First-principles data

Task: estimate the r2SCAN meta-GGA result for a regular C-C bond with added S near the interface of SiO2 on the polar faces of 4H-SiC (model 4) (1.1 Å into the 4H-SiC from interface 1, the Si face, (0001), of 4H-SiC against SiO2) (remark: one site in one model; not checked against measurements).
Answer: binding energy (positive if bound) relative to a free S atom (charge -1 before and after) 1.58 eV

Q: What does r2SCAN meta-GGA give for a dangling bond on a Si atom bonded to three O, with S added, near the interface of SiO2 on Si(110) (4.3 Å into the a-SiO2 from interface 2) (remark: one site in one model; the site was built around H, so may be tight; a lower structure may be missing; not checked against measurements)?
A: The binding energy (positive if bound) relative to a free S atom (charge 0 before and after) is 3.66 eV, the binding energy (positive if bound) relative to a free S atom (Fermi level at the VBM of Si) is 3.12 eV, the binding energy (positive if bound) relative to a free S atom (Fermi level at mid-gap of Si) is 3.57 eV and the binding energy (positive if bound) relative to a free S atom (Fermi level at the CBM of Si) is 4.11 eV.